Computed values

Within DFT-r2SCAN, MnNi₃S₄ (P4̄3m, no. 215) is found to have a lattice constant a of 5.107 Å, a density of 4.479 g/cm³, a nearest-neighbor distance averaged over all atoms of 2.159 Å, a min. Mn–1NN distance of 2.141 Å and a maximum first-shell bond length around manganese of 2.141 Å.
Fe₂NbNi (P4/mmm, no. 123) (under 2.5 GPa pressure) was studied in DFT-r2SCAN, where its lattice constant a equals 3.654 Å, its cell length c equals 3.711 Å, its density equals 8.825 g/cm³, its nearest-neighbor distance averaged over all atoms equals 2.583 Å and its mean distance between the niobium site and the 12 closest atoms equals 2.597 Å.
magnesium aluminate spinel (Fd3̄m, no. 227) (-4.5% [111] uniaxial strain) was studied in DFT-r2SCAN, where its lattice constant a equals 8.012 Å, its density equals 3.683 g/cm³, its nearest-neighbor distance averaged over all atoms equals 1.892 Å, its min. Mg–1NN distance equals 1.888 Å, its maximum first-shell bond length around magnesium equals 1.930 Å and its avg. transverse strain ε_T equals 0.969 %. Experiment gives unstrained MgAl2O4 (Fd-3m) a density of 3.58 g/cm³ (293 K). Experiment gives unstrained MgAl2O4 (spinel, Fd-3m) a = 8.086 Å.
AsTe₂Tl (R3m, no. 160) was studied in DFT-HSE06, where its lattice constant a equals 4.186 Å, its cell length c equals 24.50 Å, its density equals 7.163 g/cm³ and its nearest-neighbor distance averaged over all atoms equals 2.999 Å.
Within DFT-HSE06, As₂Cs₃Li₃ (R3̄m, no. 166) is found to have a lattice constant a of 6.530 Å, a cell length c of 22.26 Å, a density of 3.450 g/cm³ and a nearest-neighbor distance averaged over all atoms of 2.964 Å.
Br₆CsHgLa (P312, no. 149) (under 1 GPa pressure) was studied in DFT-HSE06, where its lattice constant a equals 7.492 Å, its cell length c equals 7.395 Å, its density equals 4.397 g/cm³ and its nearest-neighbor distance averaged over all atoms equals 2.911 Å.
YSc2InN4 (P4mm) (+2.25% biaxial strain in the (001) plane) was studied in DFT-r2SCAN, where its lattice constant a equals 3.368 Å, its cell length c equals 9.184 Å, its density equals 5.573 g/cm³, its nearest-neighbor distance averaged over all atoms equals 2.230 Å, its min. In–1NN distance equals 2.278 Å and its maximum first-shell bond length around indium equals 2.467 Å.
Within DFT-PBEsol, CuGdO₂ (P6₃/mmc, no. 194) (under 1.5 GPa pressure) is found to have a lattice constant a of 3.571 Å, a cell length c of 11.23 Å, a density of 6.769 g/cm³, a nearest-neighbor distance averaged over all atoms of 1.917 Å, a min. Cu–1NN distance of 1.790 Å and a maximum first-shell bond length around copper of 1.790 Å.
Al₅As₂P₂Sb (R3m, no. 160) was studied in DFT-r2SCAN, where its lattice constant a equals 4.024 Å, its cell length c equals 49.45 Å, its density equals 3.366 g/cm³ and its nearest-neighbor distance averaged over all atoms equals 2.430 Å.
AsGaIn₂PSb (Cm, no. 8) was studied in DFT-r2SCAN, where its lattice constant a equals 14.14 Å, its unit cell dimension b equals 4.261 Å, its cell length c equals 6.044 Å, its density equals 5.301 g/cm³, its nearest-neighbor distance averaged over all atoms equals 2.507 Å and its lattice parameter β (conventional cell) equals 114.9 degrees.
InN₄Sc₃ (I4/mmm, no. 139) (under 3 GPa pressure) was studied in DFT-r2SCAN, where its lattice constant a equals 4.526 Å, its cell length c equals 9.079 Å, its density equals 5.460 g/cm³, its nearest-neighbor distance averaged over all atoms equals 2.237 Å, its min. Sc–1NN distance equals 2.193 Å and its maximum first-shell bond length around scandium equals 2.270 Å.
Ba₃MoO₆ (C2/m, no. 12) was studied in DFT-r2SCAN, where its lattice constant a equals 10.50 Å, its unit cell dimension b equals 6.090 Å, its cell length c equals 6.315 Å, its density equals 5.946 g/cm³, its nearest-neighbor distance averaged over all atoms equals 2.145 Å and its lattice parameter β (conventional cell) equals 123.4 degrees.